Calculated properties

Calculations on the (110) surface plane of Y$_{4}$AgZn intermetallic (space group P4/mmm, #123) (10.0 Å film) with HLE17 yield a calculated band gap of 0.0 eV.

Calculations on KSeO$_{4}$ (space group P-1, #2) with PBEsol yield a static permittivity of 6.

With PBEsol, we obtain for magnesium zinc mercury fluoride (Mg$_{4}$ZnHg$_{3}$F$_{8}$) (space group R-3m, #166) an energy of formation of -2.5 eV per atom.

Calculations on AgSnCl3 (space group R-3) with HSE12 yield a calculated smallest direct gap of 4.200 eV.

With HSE06, we obtain for the (101) surface plane of lanthanum antimonide (La$_{2}$Sb) (space group P4/nmm, #129) (16.4 Å film) (remark: doubtful: it includes the strain energy of another functional's geometry) a surface energy of 1.0 J/m².

With PBEsol, we obtain for TaFePt$_{2}$ intermetallic (space group I4/mmm, #139) (remark: without LO-TO splitting) a top optical phonon of 224 cm⁻¹.

With PBEsol, we obtain for MgZnSSe (space group R3m) a volume of 23 Å³ per atom.

Calculations on a Bi atom occupying a Cd lattice site in Cd$_{2}$Sn$_{2}$AsSb$_{3}$ (space group C2, #5) (1 in 8) with SCAN (remark: doubtful: it includes the strain energy of another functional's geometry) yield a substitution energy of 1.4 eV.

With PBEsol, we obtain for the (100) surface plane of ZrMnPt$_{2}$ intermetallic (space group I-4m2, #119) (5.9 Å film) a surface energy of 2.4 J/m².

With HSE06, we obtain for the (100) surface plane of iron silicide (Fe$_{10}$Si) (space group C2/m, #12) (9.9 Å film) (remark: doubtful: it includes the strain energy of another functional's geometry) a surface energy of 2.0 J/m².

Experiment gives bulk InP (zincblende, F-43m) a band gap of 1.34 eV (300 K). Calculations on the (100) surface plane of indium phosphide (InP) (space group P4$_{2}$/mnm, #136) (10.8 Å film) with HSE06 yield a calculated smallest direct gap of 1.825 eV.

Calculations on the (10-10) surface plane of silver chromium oxide (Ag$_{2}$CrO$_{2}$) (space group P-3m1, #164) (7.6 Å film) with PBEsol yield a work function of 4.5 eV.

Calculations on Sc$_{3}$Pt$_{2}$Ag$_{3}$ intermetallic (space group P-62m, #189) with HSEsol yield a calculated band gap of 0.0 eV.

Calculations on a Ba atom occupying a Rb lattice site (site 1 of 2) in hexagonal rubidium hexafluorogermanate (space group P6$_{3}$mc, #186) (1 in 8) with r²SCAN+D3(BJ) yield a net spin moment of the cell of 1 μB and a largest spin moment on one atom of 0.273 μB.

With PBEsol, we obtain for a neutral V vacancy (site 2 of 2) in V2W (space group P63/mmc) (36-atom cell) a density of states within about 0.4 eV of the Fermi level of 0.873 states/eV per atom.

Calculations on CuGa$_{2}$AsTe$_{2}$ (space group F222, #22) with r2SCAN yield a volume of 26 Å³ per atom.

With r²SCAN+rVV10, we obtain for the (100) surface plane of strontium iridium nickel oxide (Sr$_{2}$IrNiO$_{6}$) (space group I4/m, #87) (8.2 Å film) a density of states within about 0.2 eV of the Fermi level of 0.247 states/eV per atom, a spin polarisation near the Fermi level of -4.72 % and a largest spin moment on one atom of 1.615 μB.

With r2SCAN, we obtain for the (100) surface of TiSi2C3 (space group Imm2) (9.4 Å film) a surface energy of 2.3 J/m².

Calculations on CuInSn (space group R-3m) with PET-OMat-S (machine-learned potential) yield a shear modulus (Hill average) of 21.17 GPa, a Young's modulus (Hill average) of 56.37 GPa, an elastic constant C11 of 81.38 GPa, an elastic constant C12 of 42.57 GPa, an elastic constant C13 of 42.69 GPa and an elastic constant C33 of 82.48 GPa.

With PBEsol, we obtain for Pt4In (space group I4/m) a density of states within about 0.2 eV of the Fermi level of 1.034 states/eV per atom, a shear modulus (Hill average) of 53.17 GPa, a Young's modulus (Hill average) of 148.2 GPa, an elastic constant C11 of 303.2 GPa, an elastic constant C12 of 198.9 GPa and an elastic constant C13 of 201.8 GPa.

Calculations on a Lu atom occupying a Sr lattice site in strontium copper oxide (SrCuO$_{2}$) (space group Cmcm, #63) (1 in 8) with r2SCAN yield a lattice constant a of 3.541 Å, a lattice constant b of 16.02 Å, a lattice constant c of 3.936 Å, a mean distance from the doped site to its 7 nearest neighbours of 2.371 Å and a change in volume per atom of -2.081 %.

Calculations on the (100) surface plane of FeCoPt$_{4}$Ni$_{2}$ intermetallic (space group I4/mmm, #139) (7.6 Å film) with PBEsol yield a surface energy of 2.5 J/m².

Calculations on Rh$_{5}$Ni$_{2}$ intermetallic (space group I4/mmm, #139) with PBEsol yield a density of states within about 0.4 eV of the Fermi level of 1.551 states/eV per atom, a spin polarisation near the Fermi level of -9.04 % and a largest spin moment on one atom of 0.401 μB.

With PBEsol, we obtain for a (110) film of MnPtCuAl intermetallic (about 11 Å thick, with Ga for the outermost Al) a mean distance to the nearest neighbour of 2.554 Å, a height between the outermost atoms of 8.678 Å and a distance from a replaced site to the nearest atom of the rest of the film of 2.572 Å.